At the BEEF-vdW on rev-vdW-DF2 geometries level, an ordered monolayer of the phosphonic acid C11H23O3P (R-PO(OH)2 → RPO3H* + H*, R = undec-10-enyl, H* on a surface anion) on pristine m-HfO2(-111) (grafting density 2.29 molecules/nm², 1 per simulation cell) (remark: this kind of calculation missed its lab check; such changes were mostly too negative; protons moved, so the layer isn't quite the equation's product) shows a change in work function on coating (the step in the vacuum level, with no band bending) of -1.02 eV.
At the BEEF-vdW on rev-vdW-DF2 geometries level, an ordered monolayer of the phosphonic acid C12H24F3O3P (R-PO(OH)2 → RPO3H* + ½ H2, R = 12,12,12-trifluorododecyl) on adsorbate-free Cu(111) surface (grafting density 4.55 molecules/nm², 1 per simulation cell) (remark: this kind of calculation missed its lab check; such changes were mostly too negative) shows a change in work function on coating of 0.08 eV.
At the optB88-vdW on rev-vdW-DF2 geometries level, an ordered monolayer of the thiol C8H18S (R-SH → RS* + ½ H2, R = octyl) on adsorbate-free W(110) surface (grafting density 4.72 molecules/nm², 1 per simulation cell) (remark: this kind of calculation missed its lab check; such changes were mostly too negative; noisy by about 0.05 eV) shows a change in work function on coating of -2.02 eV.
According to optB88-vdW on rev-vdW-DF2 geometries, an ordered monolayer of the phosphonic acid C11H23O3P (R-PO(OH)2 → RPO3H* + H*, R = undec-10-enyl, H* on a surface anion) on bare α-Al2O3(0001) (3.41 molecules per nm², 2 per cell) (remark: this kind of calculation missed its lab check; such changes were mostly too negative; protons moved, so the layer isn't quite the equation's product; includes a rearrangement of the surface) has a change in work function on coating (the step in the vacuum level, with no band bending) of 0.66 eV.